Computed values

RPBE predicts that a neutral Al vacancy (site 1 of 4) in Nb3Al5 [Pmmm] (32-atom cell, Nb-rich) (remark: doubtful: it includes the strain energy of another functional's geometry) has a defect formation enthalpy ΔHf of 1.71 eV.